Simulation summary

According to r2SCAN, VRhPd2 [Cmcm] has a density of 10.82 g/cc, an E_compound − E_competing phases of 56 meV/atom, a cohesive energy of 4.85 eV atom⁻¹ and a N(EF) of 0.62 per eV per atom.
According to PBE, AgAlI4 [I-4] has a density of 3.96 g/cc, an E_compound − E_competing phases of -32 meV/atom and a cohesive energy of 2.44 eV atom⁻¹.
According to r2SCAN, Rb3PdH5 [P4/mbm] has a density of 3.40 g/cc, an E_compound − E_competing phases of -1 meV/atom and a cohesive energy of 2.33 eV atom⁻¹.
According to PBE, Cs6Rb3GdTe6 [P1] has a density of 3.38 g/cc, an E_compound − E_competing phases of 44 meV/atom and a cohesive energy of 2.63 eV atom⁻¹.
According to r2SCAN, CaCdPb [P-62m] has a density of 7.18 g/cc, a cohesive energy of 2.50 eV atom⁻¹ and a N(EF) of 0.18 per eV per atom.
According to r2SCAN, FeSbO3 [Ima2] has a density of 5.73 g/cc, an E_compound − E_competing phases of 79 meV/atom and a cohesive energy of 4.61 eV atom⁻¹.
At the r2SCAN+rVV10 level, RbLaSe2 [R-3m] shows a density of 4.72 g/cc, an E_compound − E_competing phases of -142 meV/atom and a cohesive energy of 4.70 eV atom⁻¹.
At the PBE level, BaPtSi3 [I4mm] shows a density of 6.96 g/cc, a cohesive energy of 4.84 eV atom⁻¹ and a N(EF) of 0.34 per eV per atom.